Simulation summary

According to PBEsol (partly with r2SCAN force constants) + T-matrix and Boltzmann transport, Co on C's site in 4H-SiC [P63mc] (4H polytype, quasi-cubic (k) C site, charge +1, Co relaxed off the site, like an interstitial beside a vacancy, no free-carrier scattering, averaged over directions) (remark: the same calculation in r2SCAN missed its lab check on dopants that give free carriers; the defect's scattering is probably a little low; rough, as it's largely extrapolated to long waves; from a small supercell, whose images affect the defect strongly; rough, as a distortion around the defect is nearly unstable) has a phonon thermal conductivity at 300 K and a defect density of 1 × 10²¹ cm⁻³ of 37.4 W/m-K.